Computed values

the aqueous cleavage of the Ge-O bond of GeF3-OGe(OH)3 (a cluster model of GeO2) by HCl, 3 further explicit waters, etchant at 1 mol/L, its parts already together, associative path by PBE0-D3(BJ)/SMD//B3LYP-D4 (remark: this method missed its lab check; no saddle was found, so a constrained structure stands in for it) -> ΔG_TS1 relative to the sum of the isolated reactants (Ge–O bond making, T = 25 °C) 10.6 kJ/mol
H at the asymmetric 60° grain boundary (-9 3 4)/(-5 -1 20) in C11b MoSi2, lowest arrangement found, 3.32 solute atoms per nm² by DFT-PBEsol (remark: not checked against measurements; the solute changed the boundary's structure) -> ⟨E_seg⟩ per solute atom (from its most stable bulk MoSi₂ site, negative if bound) -1.11 eV
m-ZrO₂(1̄11) hydroxylated with 4.5 bridging OH nm⁻², (cyclopentadienyl)trimethoxohafnium adsorbed, 1.33 nm² cell, gas at 10 Pa by transition-state theory on ωB97M-V//r2SCAN+rVV10 (remark: not checked against measurements; includes a rearrangement of the surface) -> log10(θ) at adsorption-desorption equilibrium for the intact molecule, 250 °C, reactions ignored 0.0
subsurface F_i beneath Al/Sc-terminated Al₃Sc(111), the most weakly bound atom of an adsorbed layer of 10.3 F atoms/nm² (9 per cell), with the others left on the surface, most stable site up to 2.15 Å deep by BEEF-vdW on rescaled rev-vdW-DF2 geometries (remark: the same calculation in rev-vdW-DF2 missed its lab check on pure metals; reference state: metastable, as a structure with a displaced host atom lies lower) -> energy difference ΔE with respect to F at the surface adsorption site 1.30 eV
RuO₄ on Ru(0001) with 5.9 preadsorbed NH per nm², 1.02 nm² cell by rev-vdW-DF2 (remark: an adsorbed state may be short-lived) -> Bader charge on the adsorbate (net) -2.18 e, change in work function due to adsorption 0.50 eV, highest harmonic vibrational frequency of the adsorbate 657 cm-1
extra O atom at an interstitial site near the amorphous Al₂O₃/amorphous InGa₃Zn₂O₈ interface, 1.2 Å into the amorphous Al2O3 from interface 2, bonded to 1 Ga + 1 O + 1 Zn at charge +2, bonded to 2 Al + 1 Zn at charge -2, Fermi level at the VBM of amorphous InGa3Zn2O8, against O2 molecules by DFT-HSE06 (remark: one site in one model; not converged with the cell's size; not checked against measurements) -> defect formation energy in charge state 0 0.60 eV
bare (100) face of TiN, reaction [C5H7O2]* + Ru(tmm)(CO)3 → [C5H7O2]Ru(tmm)(CO)2* + CO (Ru(tmm)(CO)3 = tricarbonyl(trimethylenemethane)ruthenium) at a full inhibitor layer of acetylacetone (enol) (bound by Hacac → C5H7O2* + ½ H2; 3.4 per nm²), 1.78 nm² cell, gas at 10 Pa by transition-state theory on rev-vdW-DF2//r2SCAN+rVV10 (remark: not checked against measurements; from a constrained structure, not a true saddle; its electronic state is in doubt; the final products' energy is unknown; with estimated vibrations) -> log10(net TOF / s⁻¹) at 150 °C, without competing reactions -61.8, log10(net TOF / s⁻¹) at 250 °C, without competing reactions -50.5, log10(net TOF / s⁻¹) at 350 °C, without competing reactions -42.7
the gas-phase dissociation GaMe2(OAc) → GaMe2 + OAc by ωB97M-V//ωB97X-D3(BJ) (remark: not checked against measurements) -> BDE at 0 K 5.07 eV
single Ti atom on a freestanding h-BN sheet, one layer thick, with a divacancy, where it lands, in a periodic sheet of 70 atoms by HSE06+rVV10 on r2SCAN+rVV10 geometries -> E_HOMO − E_vac (atom side) -4.43 eV, LUMO level, with the atom-side vacuum level as zero -2.37 eV
HfZrO4 in P21, In on Hf's site, an ordered alloy by DFT-HSE06 -> shortest In–O bond length, q = +1 2.06 Å, In off-site displacement, q = +1 0.15 Å, shortest In–O bond length, q = -1 2.08 Å, In off-site displacement, q = -1 0.06 Å
clean platinum (111) surface, reaction Hf(OtBu)4 → C16H35HfO4* + H* (by C-H scission; Hf(OtBu)4 = tetrakis(tert-butoxo)hafnium), 1.67 nm² cell by optB88-vdW//r2SCAN+rVV10 (remark: r2SCAN+rVV10 missed its lab check on barriers; its electronic state is in doubt) -> energy barrier with respect to the adsorbed state 0.83 eV, energy of the transition state with respect to the separated reactants -1.47 eV
MnCl2(10-14), reaction Mn* + Cl* + Hhfac(g) → Mn(hfac)* + HCl(g) at a top Mn atom (originally bonded to 5 Cl), 1.58 nm² cell by RPBE//r2SCAN+rVV10 (remark: not checked against measurements) -> ΔE of ligand uptake 0.91 eV
amorphous indium gallium zinc oxide with an atomic ratio of In:Ga:Zn = 10:1:1, Zn atom (bonded to 4 O; 3.23 Å from the defect) at interstitial H (charge +1; as a hydroxyl; nearest metals In at 2.6 Å, In at 2.6 Å, Ga at 2.7 Å, In at 3.1 Å and Zn at 3.2 Å) by HSE06 on r2SCAN geometries (remark: such values missed their lab check; a learned potential made the glass; the sign means little, as η is near 1) -> ⁶⁷Zn C_Q 17.3 MHz
gaseous GeH3, name: germyl radical by binary-encounter-Bethe (BEB) theory on Hartree-Fock orbitals with an ωB97M-V threshold (remark: not checked against measurements) -> total ionization cross section at an incident electron energy of 70 eV 4.96 Å², total ionization cross section at an incident electron energy of 100 eV 4.52 Å², total ionization cross section at an incident electron energy of 200 eV 3.26 Å², total ionization cross section at an incident electron energy of 500 eV 1.77 Å², total ionization cross section at an incident electron energy of 1000 eV 1.04 Å²
MgCl2(10-14), reaction Mg* + 2 Cl* + PEt3(g) → Mg vacancy + MgCl2(PEt3)(g) at a top Mg atom (originally bonded to 5 Cl), 1.56 nm² cell by RPBE//r2SCAN+rVV10 (remark: not checked against measurements) -> overall reaction energy, normalized per atom removed 1.04 eV
gas-phase dissociation SiBr(OMe) → Si(OMe) + Br by PBE0-D3(BJ)//ωB97X-D3(BJ) (remark: not checked against measurements) -> BDE at 0 K 3.94 eV
AlN in P6₃mc, ordered alloy with Ca substituting for 1 of 8 Al atoms, wurtzite structure, neutral Al7CaN8 cell of symmetry Cm, in shear on (10-10) along [-12-10], other stresses relaxed by DFT-r2SCAN (remark: not checked against measurements; the cell distorts with no load, and only one orientation of that was followed; earlier instabilities weren't tested) -> ideal shear strength (ISS) taken as the first peak in true stress 12.1 GPa, critical engineering shear strain at the stress peak 21 %, relative change in ideal shear strength τ_max vs. the pure host -39.1 %
ZnInGaO₄ in R3m, Li-for-Ga substitution, ordered model, charge -2, no free-carrier scattering, 1e20 defects/cm³ by PBEsol (partly with r2SCAN force constants) + T-matrix and Boltzmann transport (remark: the same calculation in r2SCAN missed its lab check on dopants that give free carriers; the defect's scattering is probably a little low; the real, disordered material conducts heat much less well) -> κ_L (⊥ c, 300 K) 21.9 W m-1 K-1, c-axis lattice thermal conductivity κ_L at room temperature 16.0 W m-1 K-1
OH-terminated amorphous SiO₂ (4.1 OH nm⁻²), reaction O-[C4H12NSi]* + MoF6 → O-MoF5* + [C4H12NSi]F at a full inhibitor layer of bis(dimethylamino)dimethylsilane (bound by SiMe2(NMe2)2 + H* → SiC4H12N* + C2H7N; 2.1 per nm²), 1.45 nm² cell, gas at 10 Pa by transition-state theory on HSE06-D3(BJ)//r2SCAN+rVV10 (remark: not checked against measurements; its electronic state is in doubt; one patch of a glass that a learned potential made; the slab has a lower form; with estimated vibrations) -> lg(k/s⁻¹) for the reaction starting from the adsorbed state, 400 °C -6.1
amorphous indium gallium zinc oxide with an atomic ratio of In:Ga:Zn = 1:3:2, O atom (bonded to 2 In and 1 Ga; 2.46 Å from the defect) at interstitial H (charge +1; as a hydroxyl; nearest metals Zn at 2.4 Å, Zn at 2.5 Å, In at 2.6 Å, Ga at 2.6 Å and In at 2.7 Å) by LAK on r2SCAN geometries (remark: such values missed their lab check; a learned potential made the glass; the sign means little, as η is near 1) -> ¹⁷O quadrupole coupling constant (C_Q) 4.59 MHz
elementary step Rh(C₂H₅)Cl₂* + * → RhCl₂* + C₂H₅* on Rh(111) by harmonic transition-state theory on optB88-vdW//rev-vdW-DF2 (remark: the same calculation in rev-vdW-DF2 missed its lab check on barriers) -> log10 k_f(200 °C) in s⁻¹ 6.8, log10 k_f(300 °C) in s⁻¹ 7.7, log10 k_f(400 °C) in s⁻¹ 8.4, base-10 logarithm of the per-site reverse rate constant in s⁻¹ at 300 °C and unit coverages 6.8
C-type Y₂O₃, pair made of a Si-for-Y substitution and an O vacancy defect, in its lowest form at each charge by DFT-HSE06 (remark: not checked against measurements) -> charge-state transition level (+3/+2) referenced to the VBM 3.37 eV
Cu in Fm3̄m, freestanding [111]-oriented nanowire, 0.85 nm in diameter,, 31 atoms per repeat, 300 K, current along the wire by DFT-r2SCAN (remark: not checked against measurements) -> Sharvin conductance 8.29 G₀, area-specific ballistic conductance G_bal/A 1.12 ×10¹⁵ S/m², ballistic conductance per unit area normalised by its bulk value 1.00, CRTA conductivity divided by the bulk value at identical τ 0.582
Gd-substituted wurtzite AlN (33.3% cation-site substitution), (0001) film at +1% biaxial strain, one quasi-random Al32Gd16N48 cell, lowest unconstrained path found for polarization reversal in 48 formula units by r2SCAN+rVV10 (remark: not checked against measurements) -> energy barrier to polarisation reversal, ΔE_b 29.0 meV per formula unit
Hf₀.₅Zr₀.₅O₂, polar orthorhombic phase (Pca21), (101) film at -1% biaxial strain, one quasi-random Hf16Zr16O64 cell by DFT-PBEsol (remark: not checked against measurements) -> calculated E_g 4.05 eV
MgAl₂O₄ spinel in Fd3̄m, Na-for-Mg substitution by DFT-HSE06 -> shortest Na–O bond length, q = +1 2.05 Å, Na off-site displacement, q = +1 0.03 Å, shortest Na–O bond length, q = 0 2.06 Å, Na off-site displacement, q = 0 0.02 Å, shortest Na–O bond length, q = -1 2.06 Å, Na off-site displacement, q = -1 0.00 Å
NH₃* → NH₂* + H* on Mo(110) precovered with 10.7 F/nm², 1.12 nm² cell by harmonic transition-state theory on rev-vdW-DF2 (remark: this method missed its lab check on clean surfaces' barriers; the layer has a lower arrangement that the search missed; the barrier may be too high, as the path starts above the reactants' lowest state; any barrier to entering the layer is left out) -> log10 of the reactive uptake coefficient at 300 °C, excluding site blocking by the layer -0.2
gas-phase abstraction Ir(EtCp)(chd) + CH3 → Ir(cyclo[CH2CHCHCHCHCH])(EtCp) + CH4, chd: 1,3-cyclohexadiene by ωB97X-D3(BJ) -> Hirshfeld partial charge on the Ir atom of the first product 0.15 e, C-H distance (new bond, second product) 1.10 Å, Mayer bond order (MBO) of the newly formed C–H bond in the second product 1.00, Hirshfeld charge of the carbon atom in the second product -0.17 e
beta-Si₃N₄ in P6₃/m, pair made of a B-for-Si substitution and an O-for-N substitution, charge -1, spin 1/2, on the N site with 3 Si at a mean 1.74 Å, about C1 symmetry, nucleus: N with 1 B at 1.54 Å and 2 Si at 1.70 to 1.71 Å, 1.54 Å from the atom with the most spin by DFT-HSE06 (remark: this charge is never the stable one) -> smallest-magnitude principal value of the ¹⁴N hyperfine tensor 13.3 MHz, intermediate-magnitude principal value of the ¹⁴N hyperfine tensor 13.5 MHz, largest-magnitude principal component of the nitrogen-14 hyperfine interaction 18.9 MHz, part of the ¹⁴N hyperfine constant a_iso due to core-electron spin polarization -0.32 MHz
isolated neutral Pd–Te diatomic system, lowest electronic state found, the interaction energy over the bare nuclei's repulsion by scalar-relativistic r2SCAN (remark: not checked against measurements) -> screening function at r = 1.4 Å 0.00177, screening function at r = 1.5 Å 0.00115, screening function at r = 1.6 Å 0.000722, screening function at r = 1.8 Å 0.000203, screening function at r = 2 Å -4.93e-05, screening function at r = 2.2 Å -0.000161
Ge, N at a substitutional site, at the measured lattice, charge 0, spin 1/2, about C3v symmetry, nucleus: Ge with 1 N at 2.10 Å and 3 Ge at 2.50 Å, 3.44 Å from the atom with the most spin by DFT-HSE06 (remark: probably depends on the cell's size; sensitive to the k-mesh; rough, as it's sensitive to the k-mesh; the isotropic part lacks core polarization) -> isotropic ⁷³Ge hyperfine constant -5.76 MHz, anisotropic ⁷³Ge hyperfine coupling constant b (A∥ = a + 2b) -2.48 MHz
B-substituted wurtzite AlN (4.17% cation-site substitution), (0001) film at -2% biaxial strain, one quasi-random Al46B2N48 cell by DFT-PBEsol (remark: the same calculation in r2SCAN+rVV10 missed its lab check) -> electronic dielectric constant in the basal plane 4.53, optical dielectric constant along the c-axis 4.81